DFT results

| crystal | space group | theory | remark | energy of formation [eV per atom] |
|---|---|---|---|---|
| Fe4CuV5 | P4/mmm, No. 123 | AM05 | doubtful: it includes the strain energy of another functional's geometry | -0.08 |
| Ga2Co3IrMn2 | P-4m2, No. 115 | PET-OMat-S (machine-learned potential) | - | -0.28 |
| CaBa2S3 | P-3m1, No. 164 | SevenNet-0+D3(BJ) (machine-learned potential) | - | -2.25 |
| Ti2Nb3Ta2 | R-3m, No. 166 | rVV10 | - | 0.05 |
| AgCuPO3 | Pc, No. 7 | PBEsol | - | -1.17 |
| As2TeSeBr2 | Cm, No. 8 | r2SCAN+D3(BJ) | doubtful: it includes the strain energy of another functional's geometry | -0.21 |
| Ti4Co5Al | P4/mmm | r²SCAN | doubtful: it includes the strain energy of another functional's geometry | -0.46 |
| Ga6InN4As3 | R3m, No. 160 | optB86b-vdW | doubtful: it includes the strain energy of another functional's geometry | -0.12 |
| SrCa3O4 | Pm-3m | PBEsol | - | -2.97 |
| Sb3AsN12 | R3m | r2SCAN+rVV10 | - | 1.05 |
| BaSrSi4 | P6/mmm | WC | doubtful: it includes the strain energy of another functional's geometry | -0.38 |
| Bi2FeF8 | C2/m, No. 12 | r2SCAN+rVV10 | - | -2.55 |